Formula; Symmetry; System; Theory; Result
monoclinic AgIn(SeO4)2; C2/m, No. 12; -; HSE06; computed minimum direct band gap 3.00 eV
orthorhombic FePtSi2; Pmn2_1, No. 31; -; r2SCAN; "ρ_calc 9.41 g cm⁻³; decomposition energy ΔE_d (compound minus competing phases) 45 meV atom⁻¹; cohesive energy (E_coh) 5.37 eV atom⁻¹; electronic DOS g(E_F) 0.22 per eV per atom"
triclinic NaLi4Sc6Cr3O6(CO3)10; P1, No. 1; -; r2SCAN; "modulus of rigidity 38 GPa; modulus of elasticity 97 GPa"
AuGeNbO5; P3; -; r2SCAN; volume 11.9 Å3/atom
monoclinic GeSi2O6; C2/c, No. 15; neutral vacancy on the O sublattice; r2SCAN with the RPA's correction; RPA-corrected E_vac (most electronegative element) 4.44 eV
orthorhombic ZnGa2SiS6; Pnc2, No. 30; -; r2SCAN+rVV10; E_f -0.82 eV atom⁻¹
CuInO3; R3c; -; r2SCAN+U; "modulus of rigidity 80 GPa; modulus of elasticity 206 GPa"
(21-30) hexagonal Zr2Mn3Ge surface; P6_3/mmc, No. 194; -; r2SCAN; vacuum work function 3.77 eV